DFT results

When the Zr_Ga defect in ordered Ga0.75Al0.25P (space group P-43m, cubic) (ordered alloy) is calculated with r²SCAN, the QTAIM charge of the Zr atom with the defect in the +1 charge state is 1.90 e, the QTAIM charge of the Zr atom with the defect in the 0 charge state is 1.69 e and the QTAIM charge of the Zr atom with the defect in the -1 charge state is 1.50 e. When the Zr_Al defect in ordered In0.5Al0.5P (space group P-4m2, tetragonal) is calculated with r²SCAN, the QTAIM charge of the Zr atom with the defect in the +1 charge state is 1.90 e and the QTAIM charge of the Zr atom with the defect in the -1 charge state is 1.46 e.